Simulation summary

Crystal	Space group	Method	Result
AuSiAs	C2	r2SCAN	phonon contribution to the Helmholtz free energy (T = 50 K) 39 meV/atom; phonon contribution to the Helmholtz free energy (T = 100 K) 35 meV/atom; phonon contribution to the Helmholtz free energy (T = 200 K) 18 meV/atom; phonon contribution to the Helmholtz free energy (T = 298 K) -10 meV/atom; phonon contribution to the Helmholtz free energy (T = 600 K) -135 meV/atom; phonon contribution to the Helmholtz free energy (T = 1000 K) -359 meV/atom
BaSrAg2As2	P-3m1	HSE06+SOC	undoped electrical conductivity over relaxation time along the a axis at 300 K 3.3e-05 ×10¹⁸ per Ω m s; undoped electrical conductivity over relaxation time along the a axis at 600 K 0.021 ×10¹⁸ per Ω m s; undoped electrical conductivity over relaxation time along the a axis at 900 K 0.29 ×10¹⁸ per Ω m s; undoped electrical conductivity over relaxation time along the c axis at 300 K 6e-06 ×10¹⁸ per Ω m s; undoped electrical conductivity over relaxation time along the c axis at 600 K 0.0033 ×10¹⁸ per Ω m s; undoped electrical conductivity over relaxation time along the c axis at 900 K 0.046 ×10¹⁸ per Ω m s